First-principles data

compound & symmetry & case & theory & remark & result \\
\hline
Co₇In & Fm3̄m, #225 & - & PET-OMat-S (machine-learned potential) & - & wavenumber of the lowest-lying optical phonon at the Brillouin zone centre (negative if imaginary) 47.50 cm^-1 \\
CuSi2P3 & Imm2 & -1% biaxial strain in the (100) plane & DFT (r2SCAN) & - & wavenumber of the lowest-lying optical phonon at the Brillouin zone centre (negative if imaginary) 94.20 cm^-1; average κ_L at 300 K 33.34 W/(m·K); directionally averaged lattice thermal conductivity at 300 K without isotope scattering 33.93 W/(m·K) \\
Ta2W2Mo & I4mm & +3% uniaxial strain along [100] & DFT (r2SCAN) & - & wavenumber of the lowest-lying optical phonon at the Brillouin zone centre (negative if imaginary) 92.12 cm^-1 \\
Ag2InGaSeTe3 & P1 & at 4 GPa & DFT (r2SCAN) & doubtful: this method may have relaxed the cell to another structure than the given one & wavenumber of the lowest-lying optical phonon at the Brillouin zone centre (negative if imaginary) 23.61 cm^-1 \\
Cd₂Hg₂ZnSe₅ & Cm, #8 & on the lattice of Cd2Hg2ZnS5 & Stillinger-Weber (force field) & - & wavenumber of the lowest-lying optical phonon at the Brillouin zone centre (negative if imaginary) 53.83 cm^-1 \\
Tl₂GeS & I4̄2d, #122 & - & DFT (PBEsol) & - & wavenumber of the lowest-lying optical phonon at the Brillouin zone centre (negative if imaginary) 24.38 cm^-1 \\
Sr4TeSe3 & P4/mmm & - & DFT (PBEsol) & - & wavenumber of the lowest-lying optical phonon at the Brillouin zone centre (negative if imaginary) 41.87 cm^-1; relative permittivity ε_r (electronic contribution, averaged over directions) 5.633; directionally averaged long-wavelength refractive index 2.373; double refraction (n_e − n_o) -0.012 \\
CaZn₂In & Fm3̄m, #225 & - & PET-OMAD-S (machine-learned potential) & - & wavenumber of the lowest-lying optical phonon at the Brillouin zone centre (negative if imaginary) 116.1 cm^-1 \\
LaSc₂In₃N₆ & P3m1, #156 & - & DFT (PBEsol) & - & wavenumber of the lowest-lying optical phonon at the Brillouin zone centre (negative if imaginary) 47.60 cm^-1 \\
VZnBr₄ & C2/m, #12 & - & HSE06+D3(BJ) & not the ground state & wavenumber of the lowest-lying optical phonon at the Brillouin zone centre (negative if imaginary) 75.31 cm^-1 \\
AcZn₂PN₄ & I4̄2m, #121 & +2.25% biaxial strain in the (100) plane, other dimensions held & DFT (PBEsol) & - & wavenumber of the lowest-lying optical phonon at the Brillouin zone centre (negative if imaginary) 132.8 cm^-1; relative permittivity ε_r (electronic contribution, averaged over directions) 6.867; directionally averaged long-wavelength refractive index 2.620 \\
SrPdH₂ & R3̄m, #166 & - & DFT (PBEsol) & - & wavenumber of the lowest-lying optical phonon at the Brillouin zone centre (negative if imaginary) 92.18 cm^-1 \\
MgZn₄Se₃Te₂ & R3m, #160 & +1% biaxial strain in the (0001) plane & DFT (PBEsol) & - & wavenumber of the lowest-lying optical phonon at the Brillouin zone centre (negative if imaginary) 26.32 cm^-1 \\
Sc₂CH₂ & P3̄m1, #164 & -0.5% biaxial strain in the (0001) plane & hybrid DFT (HSE06) & - & wavenumber of the lowest-lying optical phonon at the Brillouin zone centre (negative if imaginary) 220.1 cm^-1 \\
Cu₃Ir & I4/mmm, #139 & - & DFT (r2SCAN) & - & wavenumber of the lowest-lying optical phonon at the Brillouin zone centre (negative if imaginary) 141.8 cm^-1; phonon resistivity ρ_ph perpendicular to c at T = 300 K 16.78 μΩ cm; c-axis electron-phonon resistivity at 300 K 32.06 μΩ cm; λ_ep 0.208; electronic mean free path ℓ at 300 K 8.049 nm \\
LiAsF6 & Fm-3m & - & DFT (r2SCAN) & - & wavenumber of the lowest-lying optical phonon at the Brillouin zone centre (negative if imaginary) -59.71 cm^-1; relative permittivity ε_r (electronic contribution, averaged over directions) 1.854; directionally averaged long-wavelength refractive index 1.362; double refraction (n_e − n_o) 0.000 \\